Calculated properties

Mo₅NbTi in Fmm2, substitutional Cr on the Mo site (CrMo) (site 4 of 5), with 10% chromium; r2SCAN meta-GGA; unit cell dimension a: 3.151 Å; b-axis length: 4.500 Å; cell parameter along the c axis: 31.15 Å; avg. dopant–NN distance (8 neighbors): 2.682 Å; volume change per atom: -1.768 %
Zr2NiCu in P21/m, (010) surface, 8.3 Å film; mBEEF; N(E) within ~0.2 eV of E_F: 0.908 states/eV per atom
gallium selenide in C2/m, atomically thin sheet, 2-layer slab; DFT-LDA; calculated lowest direct bandgap: 1.662 eV [expt.: bulk GaSe (ε, P-6m2): smallest direct gap 2.13 eV (single crystal, 4.2 K, magneto-optical absorption)]
(101) scheelite-type calcium molybdate surface in I4₁/a, film 14.2 angstroms in thickness; HSE06 hybrid DFT; EA: 2.05 eV
GeSi₃C in R3̄m; HSE06 hybrid DFT; N(E) within ~0.4 eV of E_F: 0.030 states/eV per atom
(100) Ag₂Pt₅Mg surface in I4/mmm, film 3.9 angstroms in thickness; vdW-DF3-opt1 (remark: doubtful: it includes the strain energy of another functional's geometry); surface energy σ: 1.95 J/m2
In₇Te₁₀ in R32, substitutional Mo on the Te site (MoTe) (site 3 of 5), substitution level 1/20; vdW-DF-cx; cell spin magnetic moment: 4 Bohr magnetons; highest spin moment of any atom: 3.763 Bohr magnetons
ZnAgMn in P4/nmm, neutral Mn antisite on the Zn site (MnZn), supercell size: 24 atoms, reference: pure elements; HSE06 hybrid DFT (remark: doubtful: it includes the strain energy of another functional's geometry); E_f: -11.57 eV
InZn₃Ag₄Sr₂ in C222, substitutional Cu on the Zn site (CuZn) (8-fold site), substitution level 1/9; r2SCAN+SOC; N(E) within ~0.4 eV of E_F: 0.447 states/eV per atom
Ni₄Pt₃Co in P4/mmm; r2SCAN meta-GGA; N(E) within ~0.4 eV of E_F: 1.064 states/eV per atom; electron spin polarization in an energy window around E_F: -62.10 %; highest spin moment of any atom: 2.025 Bohr magnetons
Ge₈SSe₇ in Pm, substitutional As on the Se site (AsSe) (site 3 of 5), substitution level 1/14; r2SCAN meta-GGA (remark: doubtful: it includes the strain energy of another functional's geometry); energy of substitution: 1.36 eV
(101) Tl₂Pd surface in I4/mcm, film 8.7 angstroms in thickness; r2SCAN meta-GGA; average nearest-neighbor distance ⟨d_NN⟩: 2.803 Å; film thickness measured between the outermost atomic centers: 7.662 Å; minimum interatomic distance: 2.736 Å
Zn₃CdS₂Se₂ in P4̄m2, neutral interstitial Cd (Cdᵢ), 32-site supercell; r2SCAN meta-GGA; largest host-atom relaxation distance: 0.301 Å
Na6H2Cl3F in Cm; r2SCAN meta-GGA (remark: doubtful); hole effective mass (harmonic mean over directions): 2.564 m₀
Hf₂CSn in R3̄m, neutral missing Hf atom (VHf), 28-site supercell; r2SCAN+SOC; N(E) within ~0.4 eV of E_F: 0.314 states/eV per atom
Ag₃Pt in Pm3̄m, substitutional Li on the Ag site (LiAg), substitution level 1/24; r2SCAN meta-GGA; energy of substitution: -0.79 eV
Mn21Au2C6 in Cm, middle pair; MACE-MPA-0 (machine-learned potential); E_int of the pair (< 0 for attraction): -0.222 eV
(001) NiPtFe surface in C2, film 10.6 angstroms in thickness; HSE03 (remark: doubtful: it includes the strain energy of another functional's geometry); surface energy σ: 1.67 J/m2
Cd₅PbS₃Te₃ in Cm, neutral Pb antisite on the Cd site (PbCd) (site 4 of 5), supercell size: 36 atoms, reference: pure elements; rev-vdW-DF2 (remark: doubtful: it includes the strain energy of another functional's geometry); E_f: 0.65 eV
AgBrCl in Cm, atomically thin sheet, 2-layer slab; DFT-LDA; N(E) within ~0.2 eV of E_F: 0.695 states/eV per atom
In₂Pt₃ in P6₃/mmc, substitutional Pb on the In site (PbIn) (site 2 of 3), substitution level 1/16; optB88-vdW; N(E) within ~0.4 eV of E_F: 0.234 states/eV per atom
Mg₃Ca₄H₁₄ in P6̄2m, neutral Ca antisite on the Mg site (CaMg), supercell size: 63 atoms, reference: pure elements; PET-OMat-S+D3(BJ) (machine-learned potential); E_f: -0.39 eV
ZrAu2 in I4/mmm, (110) surface, 5.0 Å film; DFT-LDA; N(E) within ~0.2 eV of E_F: 0.649 states/eV per atom
delafossite AgInO2 in R-3m, Cr substituting for Ag, 14.3% Cr; PBEsol+DMFT; largest paramagnetic-state d-shell local moment at long times: 4.709 Bohr magnetons; max. d-shell μ_inst: 4.741 Bohr magnetons